bare Cu(111) slab, reaction AlH3(NMe3) → AlH3* + NMe3* (AlH3(NMe3) = trihydrido(trimethylamine)aluminium) at a full inhibitor layer of butanethiol (bound by BuSH → C4H9S* + ½ H2; 6.1 per nm²), 1.48 nm² of surface per supercell / rev-vdW-DF2//r2SCAN+rVV10 (remark: not checked against measurements; includes a rearrangement of the surface; other bonds change too; the inhibitors move aside, over an unknown barrier) / reaction energy from the separated reactants to the adsorbed products -0.32 eV
amorphous SiO2 with 4.1 OH per nm², reaction C8H11O2Si* + H2O → C8H12O3Si + H* at a full inhibitor layer of trimethoxy(phenyl)silane (bound by SiPh(OMe)3 + H* → SiC8H11O2* + CH4O; 2.1 per nm²), 1.45 nm² cell / r2SCAN+rVV10 (remark: this method missed its lab check on layers' densities and losses; one patch of a glass that a learned potential made; the slab has a lower form) / reaction energy from the separated reactants to the adsorbed products -0.19 eV / ΔE_rxn (separated reactants → separated products) 0.79 eV / reaction energy for desorption of the gaseous product 0.99 eV
amorphous HfO2 with 6.7 OH per 100 Å² of surface, reaction O-H* + ZrCp(NMe2)3 → O-Zr(C5H5)(NMe2)2* + HNMe2 (ZrCp(NMe2)3 = (cyclopentadienyl)tris(dimethylamido)zirconium) at a full inhibitor layer of (dimethylamino)trimethylsilane (bound by SiMe3(NMe2) + H* → SiC3H9* + C2H7N; 2.5 per nm²), 1.19 nm² of surface per supercell / rev-vdW-DF2//r2SCAN+rVV10 (remark: not checked against measurements; a surface atom is drawn up, over an unknown barrier; one patch of a glass that a learned potential made) / reaction energy from the separated reactants to the adsorbed products 0.58 eV
bare TiN(100), reaction SiMe2(C2H4CF3)(NMe2) → C7H15F3NSi* + H* (by C-H scission, with the H going to the surface's N; SiMe2(C2H4CF3)(NMe2) = (dimethylamino)dimethyl(3,3,3-trifluoropropyl)silane), 1.16 nm² cell / optB88-vdW//r2SCAN+rVV10 (remark: not checked against measurements) / adsorbed-product state energy with respect to the isolated reactants (with annealing of the surface) -0.47 eV
a-Si3N4 surface bearing 4.3 NH2 groups and 4.3 NH groups per nm², reaction N-H* + Ru(EtCp)2 → N-Ru(EtCp)* + EtCpH (Ru(EtCp)2 = bis(ethylcyclopentadienyl)ruthenium) at a full inhibitor layer of 1,2-ethanedithiol (bound by ethanedithiol + NH2* → C2H5S2* + NH3; 3.4 per nm²), 1.16 nm² of surface per supercell / r2SCAN+rVV10 (remark: not checked against measurements; its edge-sharing tetrahedra may be unusually reactive; one patch of a glass that a learned potential made; the reference layer relaxed to a lower form; the slab has a lower form) / reaction energy from the separated reactants to the adsorbed products 2.07 eV
bare Co(0001), reaction MoCl5 → MoCl5* (between the inhibitors) at a full inhibitor layer of butylphosphonic acid (bound by BuPO3H2 → PC4H10O3* + ½ H2; 5.4 per nm²), less one molecule per cell,, 1.47 nm² cell / r2SCAN+rVV10 (remark: not checked against measurements; the inhibitors move aside, over an unknown barrier) / reaction energy from the separated reactants to the adsorbed products -1.91 eV
bare Mo(110), reaction MoF6 → MoF4* + F* + F* at a full inhibitor layer of pyridine (bound by pyridine → C5H4N* + ½ H2; 4.6 per nm²), 1.54 nm² cell / optB88-vdW//r2SCAN+rVV10 (remark: not checked against measurements; the inhibitors move aside, over an unknown barrier) / reaction energy from the separated reactants to the adsorbed products -1.86 eV
GaN(0001) with every outermost Ga atom capped, 75% by OH and 25% by H2O, reaction Ru(tmm)(CO)3 → Ru(tmm)(CO)2* + CO (Ru(tmm)(CO)3 = tricarbonyl(trimethylenemethane)ruthenium), 1.05 nm² of surface per supercell / HSE06-D3(BJ)//r2SCAN+rVV10 (remark: not checked against measurements; the polar slab has an unscreened field; the slab has a lower form) / reaction energy from the separated reactants to the adsorbed products 0.75 eV / ΔE_rxn (separated reactants → separated products) 0.92 eV / reaction energy for desorption of the gaseous product 0.17 eV
bare Ru(10-10) slab, reaction MoOCl4 → MoCl4* + O*, 0.92 nm² of surface per supercell / r2SCAN+rVV10 (remark: not checked against measurements; r2SCAN+rVV10's magnetism here may be an artefact) / adsorbed-product state energy with respect to the isolated reactants (with annealing of the surface) -6.88 eV
NH2/H-terminated Si(100)-(2×1) (one of each per dimer, all NH2 on the same side of the dimer row), reaction N-H* + Ru(tmm)(CO)3 → N-Ru(CO)3(tmm·H)* (Ru(tmm)(CO)3 = tricarbonyl(trimethylenemethane)ruthenium), 1.18 nm² of surface per supercell / rev-vdW-DF2//r2SCAN+rVV10 (remark: not checked against measurements) / reaction energy from the separated reactants to the adsorbed products 0.09 eV
clean NiAl(110), reaction BuSH → SBu* + H* (by S-H scission; BuSH = butanethiol), 0.92 nm² of surface per supercell / optB88-vdW//r2SCAN+rVV10 (remark: not checked against measurements) / adsorbed-product state energy with respect to the isolated reactants (with annealing of the surface) -1.54 eV
a-WO3 surface (4.1 OH nm⁻²) representing the native oxide of tungsten, reaction O-[C6H11]* + Hf(NMe2)4 → O-Hf(NMe2)3* + [C6H11]NMe2 (Hf(NMe2)4 = tetrakis(dimethylamido)hafnium) at a full inhibitor layer of 3-hexyne (bound by hexyne + H* → C6H11*; 2.7 per nm²), 1.46 nm² of surface per supercell / rev-vdW-DF2//r2SCAN+rVV10 (remark: not checked against measurements; a surface atom is drawn up, over an unknown barrier; one patch of a glass that a learned potential made) / reaction energy from the separated reactants to the adsorbed products 0.47 eV / ΔE_rxn (separated reactants → separated products) -0.48 eV
bare Ir(111) slab, reaction C4H9S* → C4H9* + S* at a full inhibitor layer of butanethiol (bound by BuSH → C4H9S* + ½ H2; 5.7 per nm²), 1.59 nm² of surface per supercell / optB88-vdW//r2SCAN+rVV10 (remark: r2SCAN+rVV10 missed its lab check on layers' densities and losses; the products may lie far above their lowest places) / energy change of reaction, with the products still adsorbed 0.10 eV
hydrogen-passivated Si0.5Ge0.5(100)-(2×1) surface with a single H on every dimer atom, reaction Ge-H* + HfCp(NMe2)3 → Ge-Hf(C5H5)(NMe2)2* + HNMe2 (HfCp(NMe2)3 = (cyclopentadienyl)tris(dimethylamido)hafnium), 1.22 nm² of surface per supercell / r2SCAN+rVV10 (remark: not checked against measurements; one random arrangement of the alloy) / reaction energy from the separated reactants to the adsorbed products -0.96 eV / ΔE_rxn (separated reactants → separated products) -0.48 eV / reaction energy for desorption of the gaseous product 0.48 eV
amorphous MoO3 with 4.1 OH per nm² (a model of molybdenum's native oxide), carrying the product of O-H* + Ru(C6H6)(chd) → O-Ru(C6H6)(chd·H)*, reaction Ru(C6H6)(chd·H)* + H2 → RuH(C6H6)* + chd·H2, 1.46 nm² of surface per supercell / HSE06-D3(BJ)//r2SCAN+rVV10 (remark: not checked against measurements; one patch of a glass that a learned potential made; the precursor's own reaction is doubtful) / reaction energy from the separated reactants to the adsorbed products 1.07 eV / ΔE_rxn (separated reactants → separated products) 1.99 eV / reaction energy from the separated reactants to the separated products, with the surface annealed 1.74 eV / reaction energy for desorption of the gaseous product 0.92 eV
bare W(110) slab, reaction [C5H8N]* + Hf(NMe2)4 → NMe2* + [C5H8N]Hf(NMe2)3* (Hf(NMe2)4 = tetrakis(dimethylamido)hafnium) at a full inhibitor layer of pentanenitrile (bound by BuCN → C5H8N* + ½ H2; 2.7 per nm²), 1.48 nm² of surface per supercell / optB88-vdW//r2SCAN+rVV10 (remark: not checked against measurements) / reaction energy from the separated reactants to the adsorbed products 0.29 eV